{"formula": "Co2NiSi6", "sg": "I4/mmm", "case": "(100) surface, 5.6 Å film", "xc": "GGA-PBEsol", "electronic DOS in a window of about ±0.2 eV centered on the Fermi energy [states/eV per atom]": 0.504}
{"formula": "gold", "case": "thin (111)-oriented layer, roughly 7 Å in thickness, outermost Au sites occupied by Pt", "xc": "GGA-PBE", "electronic DOS in a window of about ±0.2 eV centered on the Fermi energy [states/eV per atom]": 1.353}
{"formula": "L12 HfAl3", "sg": "Pm-3m", "case": "(111) surface, 21.1 Å film", "xc": "r2SCAN meta-GGA", "electronic DOS in a window of about ±0.2 eV centered on the Fermi energy [states/eV per atom]": 0.373}
{"formula": "TaWMoP3(010) slab", "sg": "#38", "case": "4.9 Å thick layer", "xc": "r2SCAN meta-GGA", "electronic DOS in a window of about ±0.2 eV centered on the Fermi energy [states/eV per atom]": 0.527}
{"formula": "α-SnO", "sg": "P4/nmm", "xc": "LDA (VWN)", "electronic DOS in a window of about ±0.2 eV centered on the Fermi energy [states/eV per atom]": 0.035}
{"formula": "PtSeTe(11-20) slab", "sg": "#156", "case": "7.8 Å thick layer", "xc": "r2SCAN meta-GGA", "electronic DOS in a window of about ±0.2 eV centered on the Fermi energy [states/eV per atom]": 0.613}
{"formula": "monoclinic niobium(IV) telluride(010) slab", "sg": "#12", "case": "5.4 Å thick layer", "xc": "GGA-PBE", "electronic DOS in a window of about ±0.2 eV centered on the Fermi energy [states/eV per atom]": 0.737}
{"formula": "tetragonal chromium monoboride(110) slab", "case": "5.1 Å thick layer", "xc": "GGA-PBEsol", "remark": "doubtful", "electronic DOS in a window of about ±0.2 eV centered on the Fermi energy [states/eV per atom]": 0.758}
{"formula": "PtNiGe(100) slab", "sg": "#59", "case": "5.6 Å thick layer", "xc": "vdW-DF-C09", "electronic DOS in a window of about ±0.2 eV centered on the Fermi energy [states/eV per atom]": 0.578}
{"formula": "SnPt2Se6", "sg": "C2/m", "xc": "PBE+D3(BJ)", "remark": "doubtful", "electronic DOS in a window of about ±0.2 eV centered on the Fermi energy [states/eV per atom]": 0.133}
{"formula": "SnCdTe2", "sg": "#166", "xc": "DFT-LDA", "electronic DOS in a window of about ±0.2 eV centered on the Fermi energy [states/eV per atom]": 0.284, "mean carrier speed at the Fermi energy [10⁵ m/s]": 6.899}
{"formula": "copper germanium telluride(100) slab", "sg": "#44", "case": "8.5 Å thick layer", "xc": "GGA-PBEsol", "remark": "doubtful", "electronic DOS in a window of about ±0.2 eV centered on the Fermi energy [states/eV per atom]": 0.283}
{"formula": "rock-salt titanium(III) nitride(001) slab", "case": "12.8 Å thick layer", "xc": "PBE+rVV10L", "electronic DOS in a window of about ±0.2 eV centered on the Fermi energy [states/eV per atom]": 0.374}
{"formula": "molybdenum diphosphide(010) slab", "sg": "#36", "case": "22.3 Å thick layer", "xc": "GGA-PBEsol", "electronic DOS in a window of about ±0.2 eV centered on the Fermi energy [states/eV per atom]": 0.217}
{"formula": "B2 RuZr(110) slab", "case": "9.1 Å thick layer", "xc": "GGA-PBEsol", "electronic DOS in a window of about ±0.2 eV centered on the Fermi energy [states/eV per atom]": 0.745}
{"formula": "titanium(II) selenide(100) slab", "sg": "#62", "case": "6.4 Å thick layer", "xc": "DFT-LDA", "remark": "doubtful: the cells may differ in a second way, such as a distortion that only some of them made, so their differences needn't come from the stated change", "electronic DOS in a window of about ±0.2 eV centered on the Fermi energy [states/eV per atom]": 0.910}
{"formula": "ordered NiGe0.5Si0.5(001) slab", "sg": "#4", "case": "9.2 Å thick layer", "xc": "DFT-LDA", "electronic DOS in a window of about ±0.2 eV centered on the Fermi energy [states/eV per atom]": 0.316}
{"formula": "calcium monosilicide", "case": "thin (001)-oriented layer, ~10 Å thick", "xc": "GGA-PBE", "remark": "doubtful", "electronic DOS in a window of about ±0.2 eV centered on the Fermi energy [states/eV per atom]": 0.252}
{"formula": "Fe2CoNi", "sg": "#47", "xc": "GGA-PBEsol", "electronic DOS in a window of about ±0.2 eV centered on the Fermi energy [states/eV per atom]": 0.997, "mean carrier speed at the Fermi energy [10⁵ m/s]": 3.042, "spin polarization around the Fermi energy [%]": -64.92, "largest atomic spin magnetic moment [Bohr magnetons]": 2.599}
{"formula": "CoCu", "sg": "P-6m2", "case": "(11-20) surface, 7.4 Å film", "xc": "GGA-PBEsol", "electronic DOS in a window of about ±0.2 eV centered on the Fermi energy [states/eV per atom]": 1.132, "spin polarization around the Fermi energy [%]": -71.90, "largest atomic spin magnetic moment [Bohr magnetons]": 1.847}
{"formula": "CaLi2(100) slab", "sg": "#139", "case": "5.7 Å thick layer", "xc": "PW91", "electronic DOS in a window of about ±0.2 eV centered on the Fermi energy [states/eV per atom]": 0.924}
{"formula": "palladium(110) slab", "sg": "#225", "case": "9.6 Å thick layer", "xc": "optB88-vdW", "electronic DOS in a window of about ±0.2 eV centered on the Fermi energy [states/eV per atom]": 2.226}
{"formula": "TiNbO4(100) slab", "sg": "#44", "case": "3.9 Å thick layer", "xc": "DFT-LDA", "remark": "doubtful: the average over energy may be far from the value at the Fermi level itself, and can even change the other way", "electronic DOS in a window of about ±0.2 eV centered on the Fermi energy [states/eV per atom]": 0.936}
{"formula": "MgLu", "case": "thin (11-20)-oriented layer, roughly 10 Å in thickness, outermost Lu sites occupied by Sc", "xc": "GGA-PBEsol", "electronic DOS in a window of about ±0.2 eV centered on the Fermi energy [states/eV per atom]": 1.589}
{"formula": "titanium monosilicide", "case": "thin (100)-oriented layer, roughly 7 Å in thickness, outermost Ti sites occupied by Nb", "xc": "r2SCAN meta-GGA", "electronic DOS in a window of about ±0.2 eV centered on the Fermi energy [states/eV per atom]": 0.602}
{"formula": "YMoSe3", "sg": "#156", "case": "2D sheet, 1L", "xc": "PBE+D3(BJ)", "electronic DOS in a window of about ±0.2 eV centered on the Fermi energy [states/eV per atom]": 0.459, "spin polarization around the Fermi energy [%]": 9.07, "largest atomic spin magnetic moment [Bohr magnetons]": 0.964}
{"formula": "Co4Cu(001) slab", "sg": "#71", "case": "6.1 Å thick layer", "xc": "GGA-PBE", "electronic DOS in a window of about ±0.2 eV centered on the Fermi energy [states/eV per atom]": 0.943, "spin polarization around the Fermi energy [%]": -67.97, "largest atomic spin magnetic moment [Bohr magnetons]": 1.816}
{"formula": "La2ScFeO6", "sg": "#187", "xc": "GGA-PBE", "remark": "not the ground state", "electronic DOS in a window of about ±0.2 eV centered on the Fermi energy [states/eV per atom]": 0.274, "spin polarization around the Fermi energy [%]": 13.03, "largest atomic spin magnetic moment [Bohr magnetons]": 3.175}
{"formula": "WSiC2", "sg": "#31", "xc": "GGA-PBE", "electronic DOS in a window of about ±0.2 eV centered on the Fermi energy [states/eV per atom]": 0.473}
{"formula": "Hf2ZrCN2", "sg": "I4mm", "case": "(110) surface, 6.8 Å film", "xc": "r2SCAN meta-GGA", "electronic DOS in a window of about ±0.2 eV centered on the Fermi energy [states/eV per atom]": 0.216}
{"formula": "ZrTaCN(11-20) slab", "sg": "#160", "case": "9.6 Å thick layer", "xc": "MS2", "electronic DOS in a window of about ±0.2 eV centered on the Fermi energy [states/eV per atom]": 0.286}
{"formula": "WOS(100) slab", "sg": "#65", "case": "6.9 Å thick layer", "xc": "GGA-PBEsol", "electronic DOS in a window of about ±0.2 eV centered on the Fermi energy [states/eV per atom]": 0.774}